Formula & Space group & Case & Method & E$_f$ [eV per atom] \\
\hline
SnNiY$_2$Se$_6$ & Pnma & - & r2SCAN+rVV10 & -1.25 \\
ReUO$_6$ & P$\bar{3}$ & - & r2SCAN & -2.47 \\
YLi & Fd$\bar{3}$m & - & r2SCAN & 0.34 \\
InSn36Si38Sb & P3 & no spin & r2SCAN+rVV10 & 0.07 \\